DFT results

When H2O adsorbed on a full inhibitor layer of 2,2,6,6-tetramethyl-3,5-heptanedione (enol) (bound by Hthd + NH2* → C11H19O2* + NH3; 1.7 per nm²) on amorphous Si3N4 surface with 4.3 NH2 nm⁻² and 4.3 NH nm⁻² (10 Pa gas pressure, 1.16 nm² cell) is calculated with transition-state theory on optB88-vdW//r2SCAN+rVV10 (remark: r2SCAN+rVV10 missed its lab check on layers' densities and losses; one patch of a glass that a learned potential made; the slab has a lower form), the log10(θ) at adsorption-desorption equilibrium for the intact molecule, 250 °C, reactions ignored is -9.0.
We ran transition-state theory on rev-vdW-DF2//r2SCAN+rVV10 on (2,4-dimethylpentadienyl)(ethylcyclopentadienyl)ruthenium adsorbed on clean distorted cubic-phase TaN(100) (10 Pa gas pressure, 1.54 nm² cell) (remark: not checked against measurements; crowded by its periodic images; its electronic state is in doubt; the adsorbed molecule has a nearly broken bond; the ideal slab's distortion is peculiar to this cell) and found that its log10(θ) at adsorption-desorption equilibrium for the intact molecule, 250 °C, reactions ignored is 0.0.
We ran transition-state theory on HSE06-D3(BJ)//r2SCAN+rVV10 on H2 adsorbed on non-crystalline TiO2 with 4.1 OH groups per square nanometre and Mo(=NtBu)2(NMe2) grafted onto O by dimethylamine elimination between Mo(=NtBu)2(NMe2)2 and a surface O-H group (10 Pa gas pressure, 1.46 nm² cell) (remark: not checked against measurements; one patch of a glass that a learned potential made; the precursor's own reaction is doubtful) and found that its log10(θ) at adsorption-desorption equilibrium for the intact molecule, 250 °C, reactions ignored is -8.4.
When MoCl5 adsorbed on a full inhibitor layer of pinacolborane (bound by HBpin → BC6H12O2* + ½ H2; 2.7 per nm²) on clean W(110) surface (10 Pa gas pressure, 1.48 nm² cell) is calculated with transition-state theory on r2SCAN+rVV10 (remark: not checked against measurements; each molecule is taken to wait as the bound ion; it binds more strongly between the inhibitors; the adsorbed precursor is ionized, so this holds only at about one per cell; with estimated vibrations), the log10(θ) at adsorption-desorption equilibrium for the intact molecule, 400 °C, reactions ignored is 0.0.
When triisobutylaluminium adsorbed on a full inhibitor layer of (dimethylamino)trimethylsilane (bound by SiMe3(NMe2) + H* → SiC3H9* + C2H7N; 2.8 per nm²), less one molecule per cell, on a-SiO2 (4.1 OH/nm²) (10 Pa gas pressure, 1.45 nm² cell) is calculated with transition-state theory on rev-vdW-DF2//r2SCAN+rVV10 (remark: not checked against measurements; one patch of a glass that a learned potential made; the slab has a lower form; with estimated vibrations), the log10(θ) at adsorption-desorption equilibrium for the intact molecule, 250 °C, reactions ignored is -8.5.
When MoCl5 adsorbed on TiN(111), with a full layer of F in the places of the next N (0.93 nm² cell, gas at 10 Pa) is calculated with transition-state theory on rev-vdW-DF2//r2SCAN+rVV10 (remark: not checked against measurements), the log10(θ) at adsorption-desorption equilibrium for the intact molecule, 250 °C, reactions ignored is -8.5.
We ran transition-state theory on r2SCAN+rVV10 on bis(ethylcyclopentadienyl)ruthenium adsorbed on bare Rh(111) (0.99 nm² cell, gas at 10 Pa) (remark: crowded by its periodic images; r2SCAN+rVV10's magnetism here may be an artefact; the adsorbed molecule has a nearly broken bond) and found that its log10(θ) at adsorption-desorption equilibrium for the intact molecule, 250 °C, reactions ignored is 0.0.
We ran transition-state theory on r2SCAN+rVV10 on tris(methylcyclopentadienyl)yttrium adsorbed on a full inhibitor layer of aniline (bound by aniline + OH* → C6H6N* + H2O; 4.2 per nm²), less one molecule per cell, on a-HfO2 (6.7 OH/nm²) (10 Pa gas pressure, 1.19 nm² cell) (remark: not checked against measurements; one patch of a glass that a learned potential made; with estimated vibrations) and found that its log10(θ) at adsorption-desorption equilibrium for the intact molecule, 250 °C, reactions ignored is -5.7.
When tricarbonyl(trimethylenemethane)ruthenium adsorbed on a full inhibitor layer of bis(dimethylamino)dimethylsilane (bound by SiMe2(NMe2)2 + H* → SiC4H12N* + C2H7N; 2.0 per nm²), less one molecule per cell, on amorphous MoO3 surface bearing 4.1 OH groups per square nanometer, a model of the native oxide on Mo metal (10 Pa gas pressure, 1.46 nm² cell) is calculated with transition-state theory on r2SCAN+rVV10 (remark: not checked against measurements; one patch of a glass that a learned potential made; the reference layer relaxed to a lower form; with estimated vibrations), the log10(θ) at adsorption-desorption equilibrium for the intact molecule, 250 °C, reactions ignored is -6.1.
When H2 adsorbed on disordered RuO2 layer on Ru(0001), with 3.8 OH per nm² (a model of ruthenium's native oxide), carrying the product of O-H* + MoOF4 → O-MoOF3* + HF (1.57 nm² cell, gas at 10 Pa) is calculated with transition-state theory on r2SCAN+rVV10 (remark: not checked against measurements; one patch of a glass that a learned potential made), the log10(θ) at adsorption-desorption equilibrium for the intact molecule, 250 °C, reactions ignored is -7.2.
When tricarbonyl(2,3-dimethylbutadiene)ruthenium adsorbed on Si0.5Ge0.5(100)-(2×1), with one H on each dimer atom (1.22 nm² cell, gas at 10 Pa) is calculated with transition-state theory on r2SCAN+rVV10 (remark: not checked against measurements; one random arrangement of the alloy), the log10(θ) at adsorption-desorption equilibrium for the intact molecule, 250 °C, reactions ignored is -9.2.
We ran transition-state theory on rev-vdW-DF2//r2SCAN+rVV10 on trihydrido(trimethylamine)aluminium adsorbed on a full inhibitor layer of (dimethylamino)trimethylsilane (bound by SiMe3(NMe2) → SiC5H14N* + ½ H2; 1.9 per nm²), less one molecule per cell, on clean Ru(0001) surface (10 Pa gas pressure, 1.57 nm² cell) (remark: not checked against measurements; with estimated vibrations) and found that its log10(θ) at adsorption-desorption equilibrium for the intact molecule, 250 °C, reactions ignored is 0.0.
When tricarbonyl(1,3-cyclohexadiene)ruthenium adsorbed on a full inhibitor layer of aniline (bound by aniline → C6H6N* + ½ H2; 5.4 per nm²) on clean Cu(111) surface (10 Pa gas pressure, 1.48 nm² cell) is calculated with transition-state theory on rev-vdW-DF2//r2SCAN+rVV10 (remark: not checked against measurements; with estimated vibrations), the log10(θ) at adsorption-desorption equilibrium for the intact molecule, 250 °C, reactions ignored is -11.1.
We ran transition-state theory on HSE06-D3(BJ)//r2SCAN+rVV10 on MoOCl4 adsorbed on Si(100) (2×1) reconstructed surface with every dimer atom capped by one Cl (10 Pa gas pressure, 1.18 nm² cell) (remark: not checked against measurements) and found that its log10(θ) at adsorption-desorption equilibrium for the intact molecule, 250 °C, reactions ignored is -8.1.
We ran transition-state theory on HSE06-D3(BJ)//r2SCAN+rVV10 on WF6 adsorbed on a full inhibitor layer of (dimethylamino)trimethylsilane (bound by SiMe3(NMe2) + H* → SiC3H9* + C2H7N; 2.7 per nm²) on a-Al2O3 (7.2 OH/nm²) (10 Pa gas pressure, 1.11 nm² cell) (remark: not checked against measurements; one patch of a glass that a learned potential made; the slab has a lower form; with estimated vibrations) and found that its log10(θ) at adsorption-desorption equilibrium for the intact molecule, 400 °C, reactions ignored is -9.1.
When H2 adsorbed on amorphous Ta2O5 with 4.7 OH per nm², carrying the product of O-H* + MoCp2H2 → O-MoH(C5H5)2* + H2 (1.27 nm² cell, gas at 10 Pa) is calculated with transition-state theory on HSE06-D3(BJ)//r2SCAN+rVV10 (remark: not checked against measurements; one patch of a glass that a learned potential made; the precursor's own reaction is doubtful; the slab has a lower form), the log10(θ) at adsorption-desorption equilibrium for the intact molecule, 250 °C, reactions ignored is -7.5.
We ran transition-state theory on rev-vdW-DF2//r2SCAN+rVV10 on MoF6 adsorbed on clean CoSi2(111) terminated by a Si-Co-Si trilayer (10 Pa gas pressure, 1.10 nm² cell) (remark: not checked against measurements; includes a rearrangement of the surface; the adsorbed molecule has a nearly broken bond) and found that its log10(θ) at adsorption-desorption equilibrium for the intact molecule, 250 °C, reactions ignored is 0.0.
We ran transition-state theory on r2SCAN+rVV10 on tricarbonyl(trimethylenemethane)ruthenium adsorbed on bare Ta(110) (1.23 nm² cell, gas at 10 Pa) (remark: the adsorbed molecule has a nearly broken bond) and found that its log10(θ) at adsorption-desorption equilibrium for the intact molecule, 250 °C, reactions ignored is 0.0.
When tricarbonyl(trimethylenemethane)ruthenium adsorbed on a full inhibitor layer of butanal (bound by butanal → C4H7O* + ½ H2; 6.1 per nm²) on clean Co(0001) surface (10 Pa gas pressure, 1.47 nm² cell) is calculated with transition-state theory on r2SCAN+rVV10 (remark: not checked against measurements; with estimated vibrations), the log10(θ) at adsorption-desorption equilibrium for the intact molecule, 250 °C, reactions ignored is -10.9.
We ran transition-state theory on r2SCAN+rVV10 on MoCl5 adsorbed on a full inhibitor layer of butanethiol (bound by BuSH → C4H9S* + ½ H2; 5.0 per nm²) on Mo(110)-(2×1)-O (0.5 ML, threefold hollow sites) (10 Pa gas pressure, 1.82 nm² cell) (remark: not checked against measurements; each molecule is taken to wait as the bound ion; the adsorbed precursor is ionized, so this holds only at about one per cell; with estimated vibrations) and found that its log10(θ) at adsorption-desorption equilibrium for the intact molecule, 400 °C, reactions ignored is -1.6.
When H2 adsorbed on AlN(0001), with NH2 on three in four of the top Al atoms and NH3 on the rest, carrying the product of N-H* + Ru(EtCp)(dmpd) → N-Ru(EtCp)* + Hdmpd (10 Pa gas pressure, 1.00 nm² cell) is calculated with transition-state theory on r2SCAN+rVV10 (remark: not checked against measurements; the polar slab has an unscreened field; the precursor's own reaction is doubtful), the log10(θ) at adsorption-desorption equilibrium for the intact molecule, 250 °C, reactions ignored is -6.4.
When H2O adsorbed on a full inhibitor layer of trimethoxy(propyl)silane (bound by Si(nPr)(OMe)3 → SiC5H13O2* + CH3O*; 1.3 per nm²) on bare (001) face of TiSi2 in the C54 structure (Strukturbericht notation) (10 Pa gas pressure, 1.57 nm² cell) is calculated with transition-state theory on optB88-vdW//r2SCAN+rVV10 (remark: r2SCAN+rVV10 missed its lab check on layers' densities and losses; the slab has a lower form), the log10(θ) at adsorption-desorption equilibrium for the intact molecule, 250 °C, reactions ignored is -3.7.
When H2 adsorbed on hydroxylated monoclinic ZrO2(-111), with 4.5 bridging OH per nm², carrying the product of Mo(PhEt)2 → Mo(PhEt)* + PhEt (1.33 nm² cell, gas at 10 Pa) is calculated with transition-state theory on HSE06-D3(BJ)//r2SCAN+rVV10 (remark: not checked against measurements; the precursor's own reaction is doubtful), the log10(θ) at adsorption-desorption equilibrium for the intact molecule, 250 °C, reactions ignored is -7.5.
When HfCl4 adsorbed on a full inhibitor layer of (dimethylamino)trimethylsilane (bound by SiMe3(NMe2) → SiC5H14N* + ½ H2; 2.0 per nm²) on bare W2N(001) isostructural with tetragonal β-Mo2N (10 Pa gas pressure, 1.46 nm² cell) is calculated with transition-state theory on r2SCAN+rVV10 (remark: not checked against measurements; its electronic state is in doubt; the slab has a lower form; with estimated vibrations), the log10(θ) at adsorption-desorption equilibrium for the intact molecule, 250 °C, reactions ignored is 0.0.